First-principles data

Task: estimate the DFT-PBEsol result for PdPt3Se4S4 (P-1, triclinic).
Answer: calculated density 7.376 g/cm³, mean nearest-neighbour distance 2.287 Å, unit cell dimension a 5.544 Å, b-axis lattice constant 5.637 Å, unit-cell parameter c 8.196 Å and average distance between Pd and its 4 nearest neighbours 2.370 Å

Q: What does PET-OMat-S+D3(BJ) (machine-learned potential) give for a nanosheet of 3R-molybdenum disulphide (R3m, rhombohedral) (4 ML)?
A: The energy of cleavage is 0.50 J/m².

Task: estimate the DFT-PBEsol result for a neutral Zn vacancy defect in Cd2ZnSeTe2 (P3m1, trigonal) (24 atoms/cell).
Answer: average displacement of first-nearest-neighbor atoms away from the defect site -0.174 Å and largest host-atom relaxation distance 0.416 Å

Task: estimate the DFT-PBEsol result for Bi incorporated on the Te sublattice in CdZnTe2 (P-4m2, tetragonal) (with 12.5% bismuth).
Answer: calculated widest band gap in the vicinity of the Fermi level 0.230 eV and calculated ε(lowest unoccupied) − ε(highest occupied) 0.000 eV

Task: estimate the PBE+D3(BJ) result for a sheet of LiOH (P4/nmm) (5 layers).
Answer: IP 4.91 eV

Task: estimate the DFT (LDA) result for a nanosheet of In5GaSe6 (remark: doubtful).
Answer: IP 5.93 eV

Q: What does DFT-PBEsol give for HfZrGe2O8 (I-4, tetragonal)?
A: The mean nearest-neighbour distance is 1.838 Å and the average distance between Zr and its 8 nearest neighbours is 2.196 Å.

Q: What does DFT-HSE06 give for a nanosheet of WPCl?
A: The calculated widest band gap in the vicinity of the Fermi level is 1.624 eV and the calculated ε(lowest unoccupied) − ε(highest occupied) is 1.624 eV.

Task: estimate the DFT (LDA) result for the (111) vacancy-ordered double perovskite rubidium hexachlorotitanate surface (5.9-Å-thick slab).
Answer: IP 6.97 eV

Task: estimate the HSE06@PBE result for arsenic selenide (As2Se3) (C2/m, monoclinic).
Answer: calculated Eg^dir 1.162 eV
Experiment gives As2Se3 (phase not stated) a smallest direct gap of 2.2 eV (single crystal, optical absorption and photoconduction).

Q: What does DFT (LDA) give for Al incorporated on the Zn sublattice (site 2 of 2) in 4H-zinc sulphide (+0.5% equibiaxial strain parallel to (0001), Al doping level 25%)?
A: The calculated widest band gap in the vicinity of the Fermi level is 2.079 eV and the calculated ε(lowest unoccupied) − ε(highest occupied) is 0.000 eV.
In experiments on undoped ZnS (4H, P63mc), the band gap is 3.85 eV.

Q: What does DFT-HSE06 give for the (11-20) GaAlAs2 surface (R3m, rhombohedral) (10.0-Å-thick slab)?
A: The IP is 5.56 eV.

Task: estimate the DFT-r2SCAN result for O incorporated on the N sublattice (next to 2 Hf and 4 Zr) in Hf4ZrN5 (I4/mmm, tetragonal) (with 20% oxygen).
Answer: density of states within about 0.4 eV of the Fermi energy 0.318 states/eV per atom

Q: What does DFT-PBE give for Sn2GeSi (Pmm2, orthorhombic)?
A: The density of states within about 0.4 eV of the Fermi energy is 0.120 states/eV per atom, the VRH shear modulus G is 30.26 GPa, the Hill Young's modulus EH is 74.83 GPa, the polycrystalline Poisson's ratio ν (Hill average) is 0.236 and the Vickers hardness HV from an empirical formula is 4.569 GPa.

Q: What does DFT-PBE give for Mg3ZnO4 (P-43m, cubic)?
A: The atomic volume is 12.2 Å³ per atom.

Q: What does SCAN give for Na2TaNbO6 (C2)?
A: The calculated energy gap is 4.35 eV.

Task: estimate the LAK result for the (11-20) SnSi3 surface (P3m1, trigonal) (d_slab = 8.0 Å, hydrogen termination).
Answer: IP 4.98 eV

Task: estimate the DFT-PBEsol result for the (100) CoNiSi4 surface (C2/m, monoclinic) (18.5-Å-thick slab).
Answer: density of states within about 0.2 eV of the Fermi energy 0.196 states/eV per atom

Task: estimate the r2SCAN+D3(BJ) result for Ta incorporated on the Sn sublattice in MoSnS4 (P-6m2, hexagonal) (1 out of 4).
Answer: substitution energy -2.53 eV

Q: What does DFT-r2SCAN give for the (010) RuIr5 surface (C2/m, monoclinic) (4.0-Å-thick slab)?
A: The electron work function is 4.78 eV.

Task: estimate the rVV10 result for a nanosheet of NbSnSeS3 (Pm, monoclinic) (2 ML) (remark: doubtful: it includes the strain energy of another functional's geometry).
Answer: energy of cleavage 0.39 J/m²

Q: What does DFT (LDA) give for the (100) Si2CGe surface (Pmn2_1, orthorhombic) (9.7-Å-thick slab)?
A: The IP is 5.07 eV.

Q: What does HSE06@PBE give for a sheet of MgPbO2 (P4mm) (2 layers)?
A: The calculated Eg^dir is 3.293 eV.

Q: What does PBE+D3 give for Bi incorporated on the Se sublattice in Cd3S2Se (C2, monoclinic) (1 out of 4) (remark: doubtful)?
A: The M_tot per cell is 0.257 Bohr magnetons and the largest on-site spin moment is 0.055 Bohr magnetons.